{"formula": "indium zinc oxide (amorphous, 1 In per 5 Zn)", "case": "O atom (bonded to 1 In and 3 Zn at 1.96 to 2.24 Å), defect-free, quenched sample 1", "xc": "DFT (r2SCAN)", "remark": "such values missed their lab check; a learned potential made the glass", "NQCC C_Q for ¹⁷O [MHz]": -1.73, "η (EFG)": 0.67}
{"formula": "amorphous InGaZnO4", "case": "O atom (bonded to 2 In, 1 Ga and 1 Zn at 1.89 to 2.36 Å), defect-free, quenched sample 6", "xc": "DFT (r2SCAN)", "remark": "such values missed their lab check; a learned potential made the glass", "NQCC C_Q for ¹⁷O [MHz]": 3.29, "η (EFG)": 0.85}
{"formula": "amorphous In-Ga-Zn oxide (In:Ga:Zn = 1:3:2)", "case": "O atom (bonded to 2 Ga and 1 Zn at 1.80 to 2.03 Å), defect-free, quenched sample 4", "xc": "DFT (r2SCAN)", "remark": "such values missed their lab check; a learned potential made the glass", "NQCC C_Q for ¹⁷O [MHz]": 6.09, "η (EFG)": 0.21}
{"formula": "indium gallium oxide (amorphous, 1 In per 1 Ga)", "case": "O atom (bonded to 2 In and 1 Ga; 3.86 Å from the defect) at interstitial H (charge -1; as a hydroxyl; nearest metals Ga at 2.3 Å, In at 2.5 Å, In at 2.7 Å, In at 2.7 Å and In at 2.9 Å)", "xc": "HSE06 on r2SCAN geometries", "remark": "such values missed their lab check; a learned potential made the glass; metals trap two of the electrons, and in HSE06 such forms are almost never as stable as charge +1", "NQCC C_Q for ¹⁷O [MHz]": 5.54}
{"formula": "non-crystalline In–Ga–Zn oxide with [In]:[Ga]:[Zn] = 3:1:2", "case": "O atom (bonded to 1 Ga and 3 Zn; 3.64 Å from the defect) at an O vacancy (charge +2; the missing O was bonded to 2 In and 1 Ga; nearest metals In at 2.3 Å, In at 2.4 Å, Ga at 2.6 Å, Zn at 3.4 Å and Ga at 3.5 Å)", "xc": "LAK on r2SCAN geometries", "remark": "such values missed their lab check; a learned potential made the glass", "NQCC C_Q for ¹⁷O [MHz]": 0.85}
{"formula": "amorphous In-Ga-Zn oxide (In:Ga:Zn = 2:3:1)", "case": "O atom (bonded to 1 In and 2 Ga at 1.84 to 2.21 Å), defect-free, quenched sample 2", "xc": "HSE06 on r2SCAN geometries", "remark": "such values missed their lab check; a learned potential made the glass", "NQCC C_Q for ¹⁷O [MHz]": 4.76}
{"formula": "non-crystalline In–Ga–Zn oxide with [In]:[Ga]:[Zn] = 2:2:1", "case": "O atom (bonded to 2 In and 1 Ga; 3.18 Å from the defect) at interstitial H (charge +1; as a hydroxyl; nearest metals Zn at 2.4 Å, Zn at 2.4 Å, In at 2.7 Å, In at 3.4 Å and Ga at 3.5 Å)", "xc": "LAK on r2SCAN geometries", "remark": "such values missed their lab check; a learned potential made the glass", "NQCC C_Q for ¹⁷O [MHz]": 4.19}
{"formula": "Ga₂O₃ with an amorphous structure", "case": "O atom (neighbours Ga at 1.82 Å (which has 4 O), Ga at 1.89 Å (4 O), Ga at 2.11 Å (5 O); 2.31 Å from the defect) at an O vacancy (charge +2; the missing O was bonded to 4 Ga; nearest metals Ga at 2.1 Å, Ga at 2.2 Å, Ga at 2.3 Å, Ga at 2.4 Å and Ga at 3.3 Å)", "xc": "HSE06 on r2SCAN geometries", "remark": "such values missed their lab check; a learned potential made the glass", "NQCC C_Q for ¹⁷O [MHz]": 6.55, "η (EFG)": 0.23}
{"formula": "amorphous In-Ga-Zn oxide (In:Ga:Zn = 1:1:4)", "case": "O atom (bonded to 4 Zn; 3.50 Å from the defect) at interstitial H (charge -1; as H on metal; nearest metals In at 1.8 Å, In at 2.0 Å, Zn at 3.0 Å, Zn at 3.0 Å and Zn at 3.2 Å)", "xc": "LAK on r2SCAN geometries", "remark": "such values missed their lab check; a learned potential made the glass; usually not the lowest form at this charge; includes a lasting rearrangement of the glass", "NQCC C_Q for ¹⁷O [MHz]": 0.86}
{"formula": "amorphous In-Ga-Zn oxide (In:Ga:Zn = 1:2:1)", "case": "O atom (bonded to 3 Ga at 1.84 to 2.02 Å), defect-free, quenched sample 1", "xc": "r2SCAN with semicore states", "remark": "such values missed their lab check; a learned potential made the glass; the sign means little, as η is near 1", "NQCC C_Q for ¹⁷O [MHz]": 3.40}
{"formula": "non-crystalline In–Ga–Zn oxide with [In]:[Ga]:[Zn] = 5:1:3", "case": "O atom (bonded to 2 In, 1 Ga and 1 Zn at 1.90 to 2.30 Å), defect-free, quenched sample 3", "xc": "DFT (r2SCAN)", "remark": "such values missed their lab check; a learned potential made the glass", "NQCC C_Q for ¹⁷O [MHz]": 2.07, "η (EFG)": 0.79}
{"formula": "amorphous Ga-Zn oxide (Ga:Zn = 1:2)", "case": "O atom (bonded to 2 Ga and 1 Zn; 3.55 Å from the defect) at an O vacancy (charge +2; the missing O was bonded to 1 Ga and 2 Zn; nearest metals Zn at 2.5 Å, Zn at 2.5 Å, Ga at 2.9 Å, Ga at 3.1 Å and Ga at 3.4 Å)", "xc": "LAK on r2SCAN geometries", "remark": "such values missed their lab check; a learned potential made the glass; includes a lasting rearrangement of the glass", "NQCC C_Q for ¹⁷O [MHz]": 5.02}